DFT results

Within B3PW91, SrCa3SiGe (Pm) (remark: doubtful: it includes the strain energy of another functional's geometry) is found to have a mixing enthalpy with respect to Pmc21 SrCa3Ge2 and Pmc21 SrCa3Si2 of 0.077 meV atom⁻¹.